zinc-blende CdS (F-43m), interstitial As | r2SCAN | net atomic charge of As from Bader analysis, defect charge state +2 0.53 e | net atomic charge of As from Bader analysis, defect charge state +1 0.27 e | net atomic charge of As from Bader analysis, defect charge state 0 -0.11 e
disordered RuO2 layer on Ru(0001), with 3.8 OH per nm² (a model of ruthenium's native oxide), reaction MoOCl4 → MoOCl3* + Cl*, 1.57 nm² cell | optB88-vdW//r²SCAN+rVV10 (remark: not checked against measurements; its electronic state is in doubt; one patch of a glass that a learned potential made) | energy of the adsorbed products relative to the separated reactants, with surface annealing -1.83 eV
bulk AlF3 (R-3c), etch reaction AlF3(s) + Hacac(g) → AlF2(acac)(g) + HF(g) | rev-vdW-DF2//r²SCAN+rVV10 (remark: only r2SCAN+rVV10 has a lab check's verdict) | total reaction energy per atom removed 1.79 eV
diamond cubic Si (Fd-3m), C on Si's site next to interstitial Cr, charge 0, spin 2, about Cs symmetry, nucleus: Si with 4 Si at 2.31 to 2.39 Å and 1 Cr at 2.57 Å, 2.57 Å from the atom with the most spin | PBEsol on HSE06 geometries | ∫(ρ↑ − ρ↓) dV over the atom's Voronoi cell 0.043 electrons
O-vacancy complex with 2 N in place of 2 neighboring O, near the interface between amorphous HfO2 and the amorphous InGaZn4O7 beneath it, 0.2 Å into the amorphous HfO2 from interface 1 | HSE06 (remark: one site in one model; the defect moves or rebonds away from this site; this method missed its lab check) | Fermi contact coupling of 14N at the atom carrying the most spin, charge state +1 29.3 MHz
amorphous Al2O3 with 7.2 OH per nm², reaction O-H* + AlMe3 → O-AlMe2* + CH4 (AlMe3 = trimethylaluminium), 1.11 nm² cell, gas at 10 Pa | transition-state theory on HSE06-D3(BJ)//r²SCAN+rVV10 (remark: r2SCAN+rVV10 missed its lab check on sticking probabilities; a lower path may exist; one patch of a glass that a learned potential made; the slab has a lower form) | base-10 logarithm of the reverse rate coefficient in s⁻¹ at 250 °C -7.9 | log10 of the probability of reaction per gas-surface collision at 250 °C 0.0
α-cristobalite SiO2(101) with 4.9 Q³ silanols/nm², C atom (bonded to H, 2 C and La; one of 12 alike) of intact adsorbed La(iPrCp)3, coverage 0.61 per nm² | r²SCAN on r²SCAN+rVV10 geometries (remark: less sure, as electrons probably drifted into a level that the hole pulls down) | Bader charge on C in the core-hole state, including the charge of the hole -1.29 e | adsorbate Bader electron gain in the core-hole state (overstates charge transfer) 0.06
L10 PdZn (P4/mmm, tetragonal) | r2SCAN (remark: not checked against measurements) | (ħω_p,a)² 40.7 eV² | (ħω_p,c)² 84.2 eV²
aqueous cleavage of the Si-Si bond of SiH2-SiH2 in the ring SiH2(SiH2)3 (a cluster model of amorphous silicon) by F⁻, 3 further explicit waters, etchant at 1 mol/L, associative path | ωB97M-V/C-PCM//B3LYP-D4 (remark: this method missed its lab check) | Gibbs free energy change at 25 °C from the separated reactants to transition state 4 (H-transfer step) 43.3 kJ/mol | Gibbs free energy of the product complex relative to the separated reactants at 25 °C -84.9 kJ/mol
Te in fcc Ag: grain-boundary diffusion, Σ9 (221)[1-10] symmetric tilt | PBEsol (remark: the same calculation in r2SCAN missed its lab check) | migration energy of the Te–vacancy pair on Ag sites along [1-10] 0.53 eV | migration energy of the Te–vacancy pair on Ag sites along [11-4] 0.59 eV
amorphous Si3N4 with 4.3 NH2 and 4.3 NH per nm², reaction benzotriazole → C6H4N3* + H* (by N-H scission, opening one of the surface's Si-N bonds), 1.16 nm² cell, gas at 10 Pa | transition-state theory on ωB97M-V//r²SCAN+rVV10 (remark: r2SCAN+rVV10 missed its lab check on sticking probabilities; its edge-sharing tetrahedra may be unusually reactive; one patch of a glass that a learned potential made; the product can fall back, so it assumes a further step that takes 1 s; the slab has a lower form; with estimated vibrations) | log10(net TOF / s⁻¹) at 150 °C, without competing reactions -4.6 | log10(net TOF / s⁻¹) at 250 °C, without competing reactions -6.2 | log10(net TOF / s⁻¹) at 350 °C, without competing reactions -7.3 | log10(net TOF / s⁻¹) at 450 °C, without competing reactions -8.1
adsorbate-free Mo(110) surface, ordered monolayer of the amine C18H39N (R-NH2 → RNH2*, R = octadecyl), 3.58 molecules per nm², 1 per cell | r²SCAN+rVV10 on rev-vdW-DF2 geometries (remark: this kind of calculation missed its lab check; such changes were mostly too negative) | work function change upon coating -2.34 eV
InGaZnO4 in the amorphous state, 14 non-hydroxyl O atoms (those within 4 Å of the defect) at interstitial H (charge -1; as a hydroxyl; nearest metals Ga at 2.6 Å, Zn at 2.6 Å, Zn at 2.8 Å, In at 2.9 Å and In at 3.1 Å) | r2SCAN (remark: not checked against measurements; a learned potential made the glass; metals trap two of the electrons, and in HSE06 such forms are almost never as stable as charge +1; without the cell's charged background, about 0.2 eV higher per unit of positive charge) | mean O 1s binding energy shift in the initial-state approximation, relative to the same atoms without the defect -0.05 eV
free-standing (-111) slab of monoclinic (P21/c) HfO2 with 5 cation layers, bare | r²SCAN+rVV10 (remark: not checked against measurements) | layer-averaged bond length for cation layer 1 (layer 1 outermost, both faces averaged) 2.106 Å | layer-averaged bond length for cation layer 2 (layer 1 outermost, both faces averaged) 2.125 Å | layer-averaged bond length for cation layer 3 (layer 1 outermost, both faces averaged) 2.124 Å
amorphous oxide with a metal composition of In:Ga:Zn = 4:2:3, In atom (neighbours O at 2.09, 2.11, 2.12, 2.15 and 2.17 Å; nearest metal Zn at 3.07 Å; 3.59 Å from the defect) at interstitial H (charge +1; as a hydroxyl; nearest metals Zn at 2.3 Å, In at 2.6 Å, In at 2.6 Å, Zn at 2.6 Å and In at 3.0 Å) | r2SCAN (remark: such values missed their lab check, which had only other elements; a learned potential made the glass; the structure isn't a minimum in HSE06; includes a lasting rearrangement of the glass) | C_Q(¹¹⁵In) -196 MHz | quadrupolar asymmetry parameter η_Q 0.71
NiAs-type platinum monobismuthide, r2SCAN structure | r2SCAN | (ρ₀λ)_a, constant mean free path 9.01 ×10⁻¹⁶ Ω m² | product of bulk resistivity and electron mean free path for current along c, with constant mean free path 12.4 ×10⁻¹⁶ Ω m² | ρ×λ figure of merit (constant mean free path, from the isotropic average of the conductivity tensor) 9.92 ×10⁻¹⁶ Ω m²